Simulation summary

| Compound | Case | Method | Remark | ΔE_rxn (separated reactants → adsorbed products, surface annealed) [eV] |
|---|---|---|---|---|
| pristine C54-TiSi2(001) | reaction RuCpEt(CO)2 → Ru(C5H5)(CO)2* + Et* (RuCpEt(CO)2 = dicarbonyl(cyclopentadienyl)(ethyl)ruthenium), 1.57 nm² supercell | RPBE//r²SCAN+rVV10 | not checked against measurements; other bonds change too; the slab has a lower form | -0.90 |